Simulation summary

With r2SCAN, we obtain for NiAgRuTa [#47] a formation energy of 0.0 eV per atom.
Calculations on Ba2Au [I4/mmm] with rev-vdW-DF2 yield a formation energy of -0.5 eV per atom.
Calculations on Cu2La4O [#139] with PBEsol yield a formation energy of -0.8 eV per atom.
Calculations on Li3Ru [P63/mmc] with HSE06 (remark: doubtful) yield a formation energy of 0.4 eV per atom.
With LDA, we obtain for CuAuPd2 [#123] a formation energy of -0.1 eV per atom.
Calculations on Sn3Bi2As6 [#160] with PBEsol yield a formation energy of 0.0 eV per atom.
Calculations on Li6SrF8 [#148] with r2SCAN yield a formation energy of -3.3 eV per atom.
With PBEsol, we obtain for Pb2TeSe6 [#12] a formation energy of -0.1 eV per atom.
Calculations on Ni4PdFe [#216] with MACE-MPA-0 (machine-learned potential) yield a formation energy of 0.0 eV per atom.
With SevenNet-l3i5 (machine-learned potential), we obtain for ordered Hf1.5Zr0.5CN [#187] a formation energy of -1.3 eV per atom.
Calculations on CuLuSrSe2S [#36] with PET-OMAD-S (machine-learned potential) yield a formation energy of -1.5 eV per atom.
With MACE-MPA-0 (machine-learned potential), we obtain for Ga2HfMg [#123] a formation energy of -0.4 eV per atom.
Calculations on YTaN2O [Fmm2] with r2SCAN yield a formation energy of -2.1 eV per atom.
Calculations on InTl7S4 [#156] with r2SCAN yield a formation energy of -0.4 eV per atom.
Calculations on LiHF2 [#166] with SevenNet-l3i5 (machine-learned potential) yield a formation energy of -2.3 eV per atom. Experimentally, it has a formation enthalpy of -945.3 kJ/mol (298 K).
With PBEsol+D3(BJ), we obtain for ordered Cs0.5Rb0.5ZnAs [#164] a formation energy of -0.4 eV per atom.